Calculated properties

Within HSE06@PBE, GaAlAs2 in P3m1 (biaxial ε∥ = +4.5%, (0001) plane) is found to have a calculated band gap of 0.66 eV.